Calculated properties

formula; space group; method; result
La8CuSn2; C2/m; r2SCAN; "44 component of the elastic stiffness tensor in Voigt notation 21.8 GPa; 55 component of the elastic stiffness tensor in Voigt notation 11.6 GPa; 66 component of the elastic stiffness tensor in Voigt notation 18.9 GPa; 15 component of the elastic stiffness tensor in Voigt notation -7.4 GPa; 25 component of the elastic stiffness tensor in Voigt notation 4.9 GPa; 35 component of the elastic stiffness tensor in Voigt notation -6.5 GPa"
Y2Ni3PdP4; P-4m2; r2SCAN; "CIELAB lightness 75; redness (a*) 1; CIELAB yellow-blue coordinate b* -1; colour coordinate C* (CIELAB) 1"
triclinic FeGe3; P-1; r2SCAN; maximum spin moment within an atomic sphere 1.19 μ_B
tetragonal Ti2Ni2Sb; P4/mbm; r2SCAN; ⟨ε_2^inter⟩ (800–2500 nm) 42
hexagonal La3CuAg2In3; P-62m; r2SCAN; bulk modulus 64 GPa
hexagonal Y6MnSn2; P-62m; r2SCAN; density of states at the Fermi level with spin-orbit coupling 0.60 per eV per atom
cubic NpRh3; Pm-3m; r2SCAN; "ε_2^inter(0.5 eV) 59; ε_2^inter(0.75 eV) 50; ε_2^inter(1 eV) 50; ε_2^inter(1.25 eV) 30; ε_2^inter(1.5 eV) 32; ε_2^inter(2 eV) 24"
L21 GdAu2In; -; r2SCAN; "real part of the dielectric function at 633 nm -10; ε_2 at 633 nm 12"
rhombohedral MnNi4Zn3; R-3m; r2SCAN; net magnetization 0.7 Bohr magnetons per atom
trigonal CoRh5; P-3m1; r2SCAN; "magnetization 0.39 T; spin polarization at the Fermi level -20 %"
orthorhombic Sc5Hf3; Pmm2; r2SCAN; "Sc 3d PDOS at E_F (states/eV/Sc atom) 0.78; Hf 5d PDOS at E_F (states/eV/Hf atom) 0.72"
Rb2TiBr6; Fm-3m; r2SCAN+rVV10 shifted to the HSE06 gap; "direct optical absorption coefficient α at λ = 589 nm 0.00 per μm; ideal solar cell efficiency for a 0.5 μm thick absorber with direct absorption only 7.9 %"